[r²SCAN] HgPuO4 (P21/c): magnetic moment = 0.3 Bohr magnetons per atom
[HSE] NiO9P2V (No. 62): maximum magnitude of the atomic-sphere moment μ(Ni) = 1.75 μ_B, maximum magnitude of the atomic-sphere moment μ(O) = 0.43 μ_B
[r²SCAN] AgPdPt4 (No. 123): mean local plus induced spin moment per Pd atom = 0.27 μ_B
[r²SCAN+U shifted to the HSE06 gap] KCo(SO4)2 (C2/m): theoretical optical absorption onset relative to Eg = 0.10 eV, direct absorption onset at α = 10 μm⁻¹ = 2.71 eV, coefficient of direct absorption for 589 nm light = 0.00 per μm, η_max of an ideal 0.5 μm thick solar cell (direct transitions only) = 11.1 %
[r²SCAN] KNaO4Sb2 (No. 5): me* = 0.72 m0
[r²SCAN] O8Pd3Sr2 (No. 12): ⟨V_Bader⟩(Sr) = 17.7 Å^3, ⟨V_Bader⟩(Pd) = 11.4 Å^3, ⟨V_Bader⟩(O) = 13.7 Å^3
[r²SCAN+U shifted to the HSE06 gap] CrO5Sr3 (No. 140): refractive index at 589 nm (E ⊥ c) = 1.93, index of refraction for c-polarized light (589 nm) = 2.00
[r²SCAN+U+rVV10 shifted to the HSE06 gap] MnHCl4 (C2/c): long-wavelength refractive index = 1.93, ε∞ = 3.73, refractive index at 589 nm = 2.00, static electronic birefringence = 0.291, birefringence Δn at 589 nm = 0.618, direct absorption onset at α = 1 μm⁻¹ = 1.82 eV
[r²SCAN] Ga3GePd4Y2 (No. 115): interband ε2 at 0.5 eV = 86, interband ε2 at 0.75 eV = 65, interband ε2 at 1 eV = 42, interband ε2 at 1.25 eV = 27, interband ε2 at 1.5 eV = 21, interband ε2 at 2 eV = 12
[r²SCAN] CPZr2 (No. 194) (remark: metallic, and in good metals electrons carry most of the heat): ratio of bulk to shear moduli (K/G) = 1.46, vl = 7.63 km/s, transverse speed of sound = 4.57 km/s, mean acoustic wave velocity = 5.06 km/s, θ_Debye = 599 K, minimum lattice contribution to the thermal conductivity = 1.5 W m⁻¹ K⁻¹
[HSE] Cs(UO2)2(C2O4)2(OH)·H2O (No. 11): theoretical electronic band gap = 4.3 eV
[r²SCAN] Hf6RuBi2 (P-62m): magnitude of the Bi quadrupole coupling constant = 60.6 MHz, highest nuclear quadrupole resonance frequency of bismuth = 10.1 MHz
[r²SCAN] AcBrMoO4 (No. 12): theoretical lowest direct bandgap = 2.86 eV, theoretical SOC-corrected band gap = 2.61 eV
[r²SCAN] MnSn2 (No. 140): Mn 3d PDOS at EF (states/eV/Mn atom) = 0.45, Sn 5s PDOS at EF (states/eV/Sn atom) = 0.037, Sn 5p PDOS at EF (states/eV/Sn atom) = 0.24
[r²SCAN] Ga6MgSn2 (No. 12): N(EF) with SOC = 0.36 per eV per atom
[r²SCAN] As2SeY3 (No. 164): n(Y 4d) per atom summed over filled states = 2.0, n(As 4s) per atom summed over filled states = 1.5, barycentre of the filled part of the As 4s band referenced to the Fermi energy = -11.30 eV, n(As 4p) per atom summed over filled states = 4.0, barycentre of the filled part of the As 4p band referenced to the Fermi energy = -3.21 eV, n(Se 4p) per atom summed over filled states = 4.7